## Sr2Ag2TeSBr2 (Imma)
PBEsol results
hole conductivity effective mass (directional harmonic mean): 0.550 mₑ

## (100) PdZr2Ge2 surface (P4/mbm), slab thickness = 13.2 Å
r2SCAN results
mean NN distance: 2.616 Å
z_max − z_min of the slab's atomic positions: 12.10 Å
min. internuclear distance: 2.483 Å